Task: estimate the r2SCAN+D3(BJ) result for C8H6O2 (P2_1/c, no. 14) (remark: doubtful: two programs disagree under rVV10).
Answer: electron effective mass m* 2.68 m₀

Task: estimate the LAK result for Pb5ZnSeTe5 (P3m1, no. 156).
Answer: electron effective mass m* 0.19 m₀

Task: estimate the HSE06+D3 result for O2BrF (Cc) (remark: doubtful).
Answer: electron effective mass m* 1.63 m₀

Task: estimate the r2SCAN+rVV10 result for C2H12F6N2Si (C2/c).
Answer: electron effective mass m* 1.00 m₀

Q: What does r²SCAN give for MnS (P42/mnm)?
A: The electron effective mass m* is 1.75 m₀.

Task: estimate the mBJ result for CuAlF4 (P-43m, no. 215).
Answer: electron effective mass m* 0.68 m₀

Task: estimate the LDA result for Sc2Ge2O7 (C2/c, no. 15) (cell parameters taken from Al2Ge2O7).
Answer: electron effective mass m* 0.56 m₀

Q: What does rev-vdW-DF2 give for ordered Sc2Se2Te0.5S0.5 (C2/m, no. 12) (remark: doubtful)?
A: The electron effective mass m* is 0.60 m₀.

Q: What does r2SCAN+D3(BJ)+SOC give for C20H16Br2 (P-1, no. 2)?
A: The electron effective mass m* is 1.59 m₀.

Task: estimate the r²SCAN result for Ca2LaLuCu2Se6 (Pm).
Answer: electron effective mass m* 0.53 m₀

Task: estimate the TASK result for ordered Ba2AuAs0.5P0.5 (P2/m, no. 10) (remark: doubtful).
Answer: electron effective mass m* 0.37 m₀

Q: What does PBEsol+D4 give for ordered Mg0.8Zn0.2Se0.2Te0.8 (Cm, no. 8) (+2.25% (001) biaxial strain, out-of-plane dimension fixed)?
A: The electron effective mass m* is 0.15 m₀.

Task: estimate the r²SCAN result for α-Bi2O3 (P21/c) (+2% uniaxial strain along [100]).
Answer: electron effective mass m* 0.86 m₀

Task: estimate the r²SCAN result for wollastonite-type CaGeO3 (+2.4% (001) biaxial strain, out-of-plane dimension fixed).
Answer: electron effective mass m* 0.45 m₀

Q: What does GGA-PBEsol give for Sr2YBiO2Te3 (Cm, no. 8)?
A: The electron effective mass m* is 0.59 m₀.

Task: estimate the GGA-PBEsol result for paraelectric LiTaO3 (remark: doubtful).
Answer: electron effective mass m* 0.62 m₀

Q: What does rSCAN give for MgS2 (Pa-3, no. 205)?
A: The electron effective mass m* is 0.77 m₀.

Q: What does r2SCAN+D3(BJ) give for C16H12N2O8PtS4 (P-1, no. 2) (at a pressure of 4 GPa)?
A: The electron effective mass m* is 1.07 m₀.

Q: What does rev-vdW-DF2 give for ordered Hf0.5Zr0.5O2 (P-4m2, no. 115) (under biaxial strain of -1.2% in the (001) plane)?
A: The electron effective mass m* is 0.92 m₀.

Q: What does AM05 give for CaZnPH (R-3m)?
A: The electron effective mass m* is 0.41 m₀.

Task: estimate the WC result for ordered Cd0.5Mg0.5Se0.5Te0.5 (Pmn2_1, no. 31) (cell parameters taken from HgMgSeTe).
Answer: electron effective mass m* 0.11 m₀

Task: estimate the r²SCAN result for Ag2CdGeS2Se2 (Fmm2, no. 42).
Answer: electron effective mass m* 0.10 m₀

Q: What does r²SCAN give for α-cristobalite GeO2 (+2.4% (100) biaxial strain, out-of-plane dimension fixed)?
A: The electron effective mass m* is 0.46 m₀.

Task: estimate the r²SCAN result for C10H8Br2Cl2P2Pt (P-1, no. 2).
Answer: electron effective mass m* 1.10 m₀

Q: What does GGA-PBEsol give for PbN3Br (P2_1/m, no. 11)?
A: The electron effective mass m* is 0.95 m₀.

Task: estimate the GGA-PBEsol result for ordered TaPtAl0.5In0.5 (P-4m2, no. 115).
Answer: electron effective mass m* 0.19 m₀

Q: What does AM05 give for HfSiO4 (I4_1/amd, no. 141) (+1% axial strain in the [001] direction) (remark: doubtful)?
A: The electron effective mass m* is 2.83 m₀.

Q: What does PBEsol+D3 give for Zn3STe2 (P3m1) (+0.5% uniaxial strain along [1-100])?
A: The electron effective mass m* is 0.12 m₀.

Task: estimate the N12 result for LiCa2AgCl6 (R3, no. 146) (at a pressure of 0.5 GPa).
Answer: electron effective mass m* 0.57 m₀

Task: estimate the GGA-PBEsol result for InGa6As7 (R3, no. 146) (remark: doubtful: the gap is so narrow that the bands may be inverted).
Answer: electron effective mass m* 0.02 m₀

Q: What does HSE give for litharge (PbO)?
A: The electron effective mass m* is 0.32 m₀.

Q: What does rVV10 give for C32H30O8S2 (P-1) (at 1.5 GPa) (remark: doubtful)?
A: The electron effective mass m* is 3.66 m₀.